PBE predicts that a neutral vacant Al site (Va(Al)) (site 3 of 5) in ordered AlP0.8As0.2 (R3m) (70-atom simulation cell) has a total spin moment ms of the cell of 2.992 μB and a largest local magnetic moment (spin contribution) of 0.264 μB.

r²SCAN gives Sb incorporated on the Hg sublattice (Sb(Hg)) in ordered Hg0.25Zn0.75S (P-4m2) (ε_biaxial = +1.2%, strain plane (001) in the ordered-cell basis, doping level 1/4) a total spin moment ms of the cell of 0.926 μB and a largest local magnetic moment (spin contribution) of 0.232 μB.

r2SCAN+D3(BJ) predicts that I incorporated on the Se sublattice (I(Se)) (site 1 of 3) in ordered InSe0.75S0.25 (P3m1) (substitution level 1/12) (remark: doubtful: the moment doesn't fit the electron count, so bands are partly filled on this k-mesh) has a total spin moment ms of the cell of 0.778 μB and a largest local magnetic moment (spin contribution) of 0.048 μB.

r²SCAN predicts that N incorporated on the O sublattice (N(O)) (site 5 of 6) in Fe2CaSi4O12 (C2) (substitution level 1/24) (remark: not the ground state) has a total spin moment ms of the cell of 19 μB and a largest local magnetic moment (spin contribution) of 3.973 μB.

PBE+D3(BJ) gives Bi incorporated on the Se sublattice (Bi(Se)) (site 2 of 4) in ordered W0.5Mo0.5Se2 (P-3m1) (Bi doping level: 12.5%) (remark: doubtful) a total spin moment ms of the cell of 0.140 μB and a largest local magnetic moment (spin contribution) of 0.109 μB.

PBE gives Ni substituting for Co in CoSb3 (Im-3) (25% Ni) (remark: doubtful) a total spin moment ms of the cell of 0.306 μB and a largest local magnetic moment (spin contribution) of 0.072 μB.

r2SCAN+D4 gives Zn incorporated on the Al sublattice (Zn(Al)) in monoclinic GaAlO3 (Zn doping level: 25%) a total spin moment ms of the cell of 1 μB and a largest local magnetic moment (spin contribution) of 0.196 μB.

r2SCAN+D3(BJ) predicts that neutral interstitial F (F(i)) in beryllium dibromide (Ibam) (30-atom simulation cell) has a total spin moment ms of the cell of 1 μB and a largest local magnetic moment (spin contribution) of 0.139 μB.

PBEsol gives Bi incorporated on the Te sublattice (Bi(Te)) in magnesium telluride (F-43m) (substitution level 1/16) a total spin moment ms of the cell of 0.997 μB and a largest local magnetic moment (spin contribution) of 0.195 μB.

PBEsol gives As substituting for S in a sheet of MoSSe (25% As) (remark: doubtful) a total spin moment ms of the cell of 0.479 μB and a largest local magnetic moment (spin contribution) of 0.084 μB.

PBEsol gives Mg substituting for In (site 1 of 2) in In2Ga2AlP5 (Cm) (1 in 6) (remark: doubtful) a total spin moment ms of the cell of 0.269 μB and a largest local magnetic moment (spin contribution) of 0.022 μB.

AM05 gives C substituting for N in AlN (F-43m) (1 in 27) a total spin moment ms of the cell of 1 μB and a largest local magnetic moment (spin contribution) of 0.413 μB.